Calculated properties

Within HSE06 + spin-orbit coupling, the In<sub>0.0625</sub>Al<sub>0.6875</sub>Ga<sub>0.25</sub>N/AlN heterojunction on a (0001) AlN substrate (remark: this method failed a lab check: barrier for holes) is found to have a valence-band offset (first layer minus the second layer) of 0.477 eV. Within a dielectric-dependent hybrid + spin-orbit coupling, Ba0.5Ca0.5SnO3/SrHfO3 on PrScO3(001) is found to have a valence-band offset (first layer minus the second layer) of -0.261 eV, a calculated E<sub>g</sub>(first layer) of 4.037 eV and a calculated E<sub>g</sub>(second layer) of 6.371 eV.